First-principles data

Formula & Symmetry & Case & Theory & Remark & Result \\
\hline
Sb2Te3 & - & recoiling Te atom, tetradymite structure, bonded to 3 Sb, 140-atom cell at 0 K, at r2SCAN+rVV10's lattice, kicked about 3° off the line of one of its bonds, towards that neighbour, 3° from pointing at a bonded neighbour, 53° from the c axis, on a line that passes 0.2 Å from the Sb atom 3.0 Å ahead & r2SCAN molecular dynamics & not checked against measurements; may depend on the cell's size, as an interstitial ended nearer an image of its vacancy; a replacement chain ran right across the periodic cell, so a large crystal's damage may differ & stored energy of the relaxed damage for a recoil energy of 35.7 eV 4.36 eV \\
WSe2 & - & recoiling W atom, 2H polytype, bonded to 6 Se, 150-atom cell at 0 K, at r2SCAN+rVV10's lattice, kicked about 3° off [-1010], 38° from pointing at a bonded neighbour, on a line that passes 1.6 Å from the W atom 2.9 Å ahead, one trajectory after a recoil of 42.8 eV & r2SCAN & not checked against measurements & stored energy of the relaxed damage 9.27 eV \\
AlSb (aluminum antimonide) & No. 216 & lattice Al atom given an initial recoil energy, single 13.1 eV recoil event, 4 Sb nearest neighbours, 144-atom supercell at 0 K, initial velocity ~3° from [111] and 3° from the vector to one of those neighbours, aimed to miss the Sb atom 2.7 Å ahead by 0.1 Å & r2SCAN & not checked against measurements & stored energy of the relaxed damage 4.65 eV \\
ordered In$_{0.5}$Ga$_{0.5}$As & - & lattice Ga atom given an initial recoil energy, CuAu-ordered zinc blende, PKA bonded to 4 As, 144-atom supercell, 0 K, recoil along [0.33 -1 -0.5], 25° from the nearest bond direction, impact parameter 1.0 Å to the As atom 2.3 Å ahead, single trajectory at E$_{PKA}$ = 11.9 eV & PBEsol on r2SCAN geometries & not checked against measurements & stored energy of the relaxed damage 3.07 eV \\
MoS$_{2}$ (molybdenum disulfide) & - & lattice Mo atom given an initial recoil energy, 2H stacking, CN = 6 (S), 150-atom cell, 0 K, cell parameters from r2SCAN+rVV10, launched in the [1 -0.71 -0.29 -0.73] direction, 24° off the nearest bond, miss distance 1.0 Å from the S atom 2.2 Å in front & r2SCAN molecular dynamics & not checked against measurements; run without spin, though a magnetic state lies lower & stored energy of the relaxed damage for a recoil energy of 20.6 eV 8.67 eV \\
Al$_{2}$O$_{3}$ (alumina) & - & lattice Al atom given an initial recoil energy, corundum, PKA CN = 6 (O), N = 190 atoms, T = 0 K, impulse ~3° off [000-1] and 61° off a PKA→ligand vector, impact parameter b = 0.2 Å for the Al atom 3.8 Å ahead & r2SCAN molecular dynamics & not checked against measurements & stored energy of the relaxed damage for a recoil energy of 15.7 eV 2.31 eV; stored energy of the relaxed damage for a recoil energy of 17.2 eV 2.31 eV; stored energy of the relaxed damage for a recoil energy of 20.6 eV 2.31 eV; stored energy of the relaxed damage for a recoil energy of 24.8 eV 2.31 eV; stored energy of the relaxed damage for a recoil energy of 56.3 eV 2.31 eV; stored energy of the relaxed damage for a recoil energy of 61.6 eV 7.57 eV \\
InGaZnO$_{4}$ (IGZO) & - & lattice O atom given an initial recoil energy, layered Ga/Zn-ordered structure (b < a < c), 1 Ga + 3 In bonded neighbours, 182-atom box, T = 0 K, kick tilted about 3° from [010], 43° off the nearest bond direction, miss distance 0.2 Å to the O atom 3.3 Å ahead, single 15.7 eV run & RPBE on r2SCAN geometries & not checked against measurements; may depend on the k-points and the cell's size & stored energy of the relaxed damage 5.62 eV \\
AlAs (aluminum arsenide) & No. 216 & lattice Al atom given an initial recoil energy, single 9.09 eV recoil event, 4 As nearest neighbours, 144-atom supercell at 0 K, initial velocity ~3° from [-1-1-1] and 68° from the vector to one of those neighbours, aimed to miss the As atom 4.2 Å ahead by 2.1 Å & PBEsol on r2SCAN geometries & not checked against measurements & stored energy of the relaxed damage 4.61 eV \\
Si$_{2}$N$_{2}$O (disilicon dinitride oxide) & - & lattice O atom given an initial recoil energy, sinoite-type, a > b > c, coordinated by 2 Si, 200-atom cell, T = 0 K, initial velocity along [-0.39 1 -0.21], 48° from a bond vector toward a neighbor, aimed to miss the N atom 2.6 Å ahead by 0.6 Å, one run at a recoil energy of 22.6 eV & r2SCAN & not checked against measurements & stored energy of the relaxed damage 9.32 eV \\
GaP (gallium phosphide) & No. 216 & lattice Ga atom given an initial recoil energy, single 14.3 eV recoil event, 4 P nearest neighbours, 144-atom supercell at 0 K, initial velocity ~3° from [111] and 3° from the vector to one of those neighbours, aimed to miss the P atom 2.4 Å ahead by 0.1 Å & RPBE on r2SCAN geometries & not checked against measurements & stored energy of the relaxed damage 6.21 eV \\
GaSb (gallium antimonide) & No. 216 & lattice Sb atom given an initial recoil energy, 17.2 eV transferred to an atom coordinated to 4 Ga, single event, 144 atoms per cell, 0 K, initial momentum along [-0.08 -1 -0.75], 33° off the direction to a bonded atom, Sb lying 4.3 Å downrange at a lateral offset of 0.7 Å & HSE06 on r2SCAN geometries & not checked against measurements & stored energy of the relaxed damage 4.39 eV \\
SiC & P63mc & recoiling C atom, 4H polytype, on one of the polytype's inequivalent sites, bonded to 4 Si, 192-atom cell at 0 K, kicked about 3° off [0001], 68° from pointing at a bonded neighbour, on a line that passes 0.2 Å from the Si atom 3.1 Å ahead & r2SCAN molecular dynamics & not checked against measurements & stored energy of the relaxed damage for a recoil energy of 97.2 eV 17.89 eV; stored energy of the relaxed damage for a recoil energy of 106 eV 23.83 eV \\
BN (boron nitride) & No. 216 & lattice N atom given an initial recoil energy, 32.6 eV transferred to an atom coordinated to 4 B, single event, 184 atoms per cell, 0 K, initial momentum along [0.75 0.4 1], 54° off the direction to a bonded atom, N lying 2.4 Å downrange at a lateral offset of 0.9 Å & r2SCAN & not checked against measurements & stored energy of the relaxed damage 14.64 eV \\